Simulation summary

r2SCAN with HSE06 band edges run on Ba₅Bi₂O₁₀ (space group Cc, no. 9), point defect N_O, position 4a, x/a = 0.32, y/b = 0.07, z/c = 0.13 finished: (+/0) CTL above the VBM = 1.31 eV, (+/0) CTL below the CBM = 1.47 eV, (0/-) CTL above the VBM = 1.57 eV, (0/-) CTL below the CBM = 1.21 eV